Simulation summary

ωB97X-D3(BJ) gives the ligand-exchange pathway from RhCl3 + AlI3 to RhCl2I + AlClI2 in the gas phase an interatomic distance R(Rh-I) of the newly created bond in the first product of 2.46 Å, a Mayer's bond order for the new rhodium-iodine bond in the first-listed product of 1.20 and a Hirshfeld partial charge on the Rh atom of the first product of 0.39 e.